Formula, Method, Result
"Cu: the Cu(111) surface with 3 O and 3 H added, structure 75ffc4", PBEsol, energy relative to the starting structure -0.25 eV
"crystal of GaP with beryllium doping of 10^18.1 per cm³, thermally annealed at 350 °C following 900 °C growth at anion share 0.8 under hydrogen at 10^−3.5 bar", HSE (33% exact exchange) defect and phase energies in mass action, dopant supersaturation -0.158 eV